First-principles data

RPBE gives Cl at the coincidence interface of Cu(111) with Ta-terminated rock-salt TaN(111) (one solute atom per 0.72 nm², matched at 13:9 surface cells, rotated by 13.9°, TaN strained by -2.3% and -2.3%) (remark: the same calculation in r2SCAN missed its lab check; an idealized interface, with no sites tried inside the TaN; the partner has distorted; the conductor would break within itself first) a Δ(2γ_int) per solute atom in the Rice-Wang model, solute on the TaN fracture surface (negative = embrittling) of -4.46 eV.

DFT-r2SCAN gives O at the Σ13 (510)[001] symmetric tilt grain boundary in bcc Mo (one solute atom per 0.76 nm²) (remark: only its sign was checked against measurements) a solute-induced change in the work of separation per solute atom in the Rice-Wang model, solute staying where cleavage leaves it (negative = embrittling) of -1.11 eV and a ΔW_sep (solute at its as-cleaved surface site) of -0.23 J m⁻².

DFT-r2SCAN predicts that Si substituting for Ru at the Σ3 (111)[1-10] symmetric tilt grain boundary in CsCl-type RuAl (one solute atom per 0.62 nm²) (remark: not checked against measurements; the fracture surfaces are metastable) has a Rice-Wang change in work of separation per solute atom, solute at its most stable site on either fracture surface (negative if embrittling) of -0.91 eV, a change in work of separation per unit area (solute at its most stable site on either fracture surface) of -0.24 J m⁻² and an energy to transfer the solute from a substitutional site in bulk RuAl to its most stable site on either fracture surface of -2.29 eV.

rev-vdW-DF2 predicts that S at the Ir(111)/bilayer graphene coincidence interface (0.83 nm² per solute atom, 13:16 coincidence of surface unit cells, 13.9° in-plane rotation, strain in graphene of -0.5% and -0.5%) (remark: the same calculation in r2SCAN missed its lab check; an idealized interface, with no sites tried inside the graphene) has a per-solute change in Griffith work of fracture with the solute retained on the graphene surface (Rice-Wang theory, negative if embrittling) of 3.52 eV.

DFT-r2SCAN gives interstitial N at the metastable form of the coincidence interface of C54 TiSi2(001) with N-terminated TiN(111) (one solute per 1.38 nm² of interface, 7:19 surface-cell match, rotation angle 4.2°, TiN under -3.1% and -3.6% in-plane strain, a shortest, c longest) (remark: this method missed its lab check; an idealized interface, with no sites tried inside the TiN; the clean interface may be only metastable; the fracture surfaces are metastable; the host has moments that may be an artifact; the conductor would break within itself first) a Δ(2γ_int) per solute atom in the Rice-Wang model, solute on the TiN fracture surface (negative = embrittling) of 1.40 eV and a change in work of separation per unit area, solute on the TiN fracture surface of 0.16 J m⁻².

DFT-PBEsol gives Al substituting for Ti at the coincidence interface of C54 TiSi2(001) with Si-terminated 3C-SiC(111) (one solute per 0.59 nm² of interface, 3:7 surface-cell match, rotation angle 10.7°, SiC under 1.6% and 1% in-plane strain, a shortest, c longest) (remark: the same calculation in r2SCAN missed its lab check; an idealized interface, with no sites tried inside the SiC; includes a transfer of charge that parted faces wouldn't have) a Δ(2γ_int) per solute atom in the Rice-Wang model, solute on the SiC fracture surface (negative = embrittling) of -0.71 eV.

DFT-r2SCAN predicts that C segregant at the Ti-terminated Mo(110)/TiN(111) coincidence interface (Γ = 1/0.98 atoms/nm², 14:13 interface supercell, twisted by 0.8°, TiN lattice strained 0.2% and -2.7%) (remark: this method missed its lab check; an idealized interface, with no sites tried inside the TiN) has an effect of solute on work of separation, per solute atom, Rice-Wang (positive = cohesion-enhancing, negative = embrittling), Mo-side fracture surface carrying the solute of 0.74 eV and a ΔW_sep per unit area, solute staying with the Mo slab on separation of 0.12 J m⁻².

DFT-PBEsol gives S substituting for Si at the Σ3 (112)[1-10] symmetric tilt grain boundary in fluorite CoSi2 (one solute atom per 1.04 nm²) (remark: not checked against measurements; the fracture surfaces are metastable) a solute-induced change in the work of separation per solute atom in the Rice-Wang model, solute staying where cleavage leaves it (negative = embrittling) of -1.27 eV.

DFT-PBEsol gives sigma-5 (210)[001] symmetric tilt grain boundary in fcc Rh with F impurity (one solute per 0.81 nm² of boundary area) (remark: only its sign in r2SCAN was checked against measurements) a solute-induced change in the work of separation per solute atom in the Rice-Wang model, solute staying where cleavage leaves it (negative = embrittling) of -2.99 eV.

DFT-PBEsol gives S substituting for Mo at the coincidence interface of tetragonal MoSi2(110) with bcc Ta(110) (one solute atom per 1.06 nm², matched at 3:7 surface cells, rotated by 24.7°, Ta strained by 1.4% and -3.1%) (remark: the same calculation in r2SCAN missed its lab check; an idealized interface, with no sites tried inside the Ta; the conductor would break within itself first) an effect of solute on work of separation, per solute atom, Rice-Wang (positive = cohesion-enhancing, negative = embrittling), Ta-side fracture surface carrying the solute of -4.39 eV.

DFT-PBEsol predicts that sigma-5 (210)[001] symmetric tilt grain boundary in fcc Cu with Ni impurity (one solute per 0.86 nm² of boundary area) (remark: only its sign in r2SCAN was checked against measurements) has a Rice-Wang change in work of separation per solute atom, solute at its most stable site on either fracture surface (negative if embrittling) of 0.01 eV.

DFT-r2SCAN predicts that interstitial C at the Σ11 (113)[1-10] symmetric tilt grain boundary in L12 Al3Sc (one solute atom per 1.11 nm²) (remark: not checked against measurements) has a Rice-Wang change in work of separation per solute atom, solute at its most stable site on either fracture surface (negative if embrittling) of -0.32 eV, a change in work of separation per unit area (solute at its most stable site on either fracture surface) of -0.05 J m⁻² and a surface segregation energy from an interstitial site in bulk Al₃Sc, solute at its most stable site on either fracture surface (negative if bound) of -0.76 eV.

RPBE gives interstitial O at the metastable form of the coincidence interface of Al-terminated θ-CuAl2(001) with Ta-terminated WC-type TaN(0001) (one solute atom per 1.08 nm², matched at 3:15 surface cells, rotated by 15°, TaN strained by 0.1% and -3.7%) (remark: the same calculation in r2SCAN missed its lab check; an idealized interface, with no sites tried inside the TaN; the clean interface may be only metastable; the conductor would break within itself first; the fracture surfaces are metastable) a Δ(2γ_int) per solute atom in the Rice-Wang model, solute on the CuAl₂ fracture surface (negative = embrittling) of -0.22 eV.

DFT-r2SCAN gives Zn substituting for Ni at the Σ3 (112)[11̄0] symmetric tilt grain boundary in NiAl with the CsCl structure (one solute per 0.80 nm² of boundary area) (remark: not checked against measurements) a Rice-Wang change in work of separation per solute atom, solute at its most stable site on either fracture surface (negative if embrittling) of -0.96 eV, a change in work of separation per unit area (solute at its most stable site on either fracture surface) of -0.19 J m⁻² and an energy to transfer the solute from a substitutional site in bulk NiAl to its most stable site on either fracture surface of -1.31 eV.

DFT-r2SCAN gives Co substituting for Al at the Σ3 (111)[11̄0] symmetric tilt grain boundary in RhAl with the CsCl structure (one solute per 0.61 nm² of boundary area) (remark: not checked against measurements; the fracture surfaces are metastable) a Rice-Wang change in work of separation per solute atom, solute at its most stable site on either fracture surface (negative if embrittling) of 0.36 eV, a change in work of separation per unit area (solute at its most stable site on either fracture surface) of 0.09 J m⁻² and an energy to transfer the solute from a substitutional site in bulk RhAl to its most stable site on either fracture surface of 0.09 eV.

r2SCAN+rVV10 gives interstitial O at the coincidence interface of Si-terminated CoSi2(111) with two sheets of graphene (1.10 nm² per solute atom, 3:7 coincidence of surface unit cells, 10.9° in-plane rotation, strain in graphene of 0.1% and 0.1%) (remark: the same calculation in r2SCAN missed its lab check; an idealized interface, with no sites tried inside the graphene) a Δ(2γ_int) per solute atom in the Rice-Wang model, solute on the CoSi₂ fracture surface (negative = embrittling) of -0.08 eV and a change in work of separation per unit area, solute on the CoSi₂ fracture surface of -0.01 J m⁻².

RPBE gives fcc Au Σ7 (321)[1̄11] symmetrical tilt boundary containing Tl (one solute per 0.95 nm² of boundary area) (remark: only its sign in r2SCAN was checked against measurements) a solute-induced change in the work of separation per solute atom in the Rice-Wang model, solute staying where cleavage leaves it (negative = embrittling) of -0.75 eV.

DFT-r2SCAN gives Ti at the coincidence-site interface joining Ru(0001) to TiN(001) (Γ = 1/1.01 atoms/nm², 16:11 interface supercell, twisted by 4.3°, TiN lattice strained 3.1% and -0.2%) (remark: this method missed its lab check; an idealized interface, with no sites tried inside the TiN) a Δ(2γ_int) per solute atom in the Rice-Wang model, solute on the TiN fracture surface (negative = embrittling) of 3.80 eV and a change in work of separation per unit area, solute on the TiN fracture surface of 0.60 J m⁻².

DFT-PBEsol predicts that Co at the Ir(111)/TiN(111) coincidence interface with Ti-terminated TiN (Γ = 1/1.02 atoms/nm², 16:13 interface supercell, twisted by 13.9°, TiN lattice strained 0.8% and 0.8%) (remark: the same calculation in r2SCAN missed its lab check; an idealized interface, with no sites tried inside the TiN; the conductor would break within itself first) has a Δ(2γ_int) per solute atom in the Rice-Wang model, solute on the TiN fracture surface (negative = embrittling) of 0.79 eV.

RPBE predicts that fcc Ir Σ11 (113)[11̄0] symmetric tilt grain boundary containing Mn solute (one solute per 0.86 nm² of boundary area) (remark: only its sign in r2SCAN was checked against measurements) has a solute-induced change in the work of separation per solute atom in the Rice-Wang model, solute staying where cleavage leaves it (negative = embrittling) of -0.11 eV.

DFT-r2SCAN predicts that P-for-Sc substitution at the CSL interface of Al₃Sc(111) and Ti-terminated TiN(111) (Γ = 1/0.87 atoms/nm², 1:4 interface supercell, twisted by 0°, TiN lattice strained -3.4% and -3.4%) (remark: this method missed its lab check; an idealized interface, with no sites tried inside the TiN; the conductor would break within itself first) has a Δ(2γ_int) per solute atom in the Rice-Wang model, solute on the Al₃Sc fracture surface (negative = embrittling) of 0.85 eV and a change in work of separation per unit area, solute on the Al₃Sc fracture surface of 0.16 J m⁻².

RPBE gives F at the coincidence-site interface joining Rh(111) to TiN(001) (Γ = 1/1.00 atoms/nm², 16:11 interface supercell, twisted by 4.3°, TiN lattice strained 2.4% and -0.8%) (remark: the same calculation in r2SCAN missed its lab check; an idealized interface, with no sites tried inside the TiN) a Δ(2γ_int) per solute atom in the Rice-Wang model, solute on the TiN fracture surface (negative = embrittling) of -2.92 eV.

DFT-r2SCAN predicts that Cu at the coincidence-lattice interface between Rh(111) and Si-terminated 3C-SiC(111) (Γ = 1/0.75 atoms/nm², 4:3 interface supercell, twisted by 30°, SiC lattice strained 0.7% and 0.7%) (remark: this method missed its lab check; an idealized interface, with no sites tried inside the SiC; the conductor would break within itself first; includes a transfer of charge that parted faces wouldn't have) has a Δ(2γ_int) per solute atom in the Rice-Wang model, solute on the SiC fracture surface (negative = embrittling) of 0.34 eV and a change in work of separation per unit area, solute on the SiC fracture surface of 0.07 J m⁻².

RPBE predicts that S substituting for Ni at the coincidence interface of NiAl(110) with bcc Ta(110) (1 solute per 0.70 nm², 2:3 surface unit cell match, twist angle 0°, Ta strain 0.1% and 0.1%) (remark: the same calculation in r2SCAN missed its lab check; an idealized interface, with no sites tried inside the Ta; the conductor would break within itself first) has a Δ(2γ_int) per solute atom in the Rice-Wang model, solute on the NiAl fracture surface (negative = embrittling) of -0.97 eV.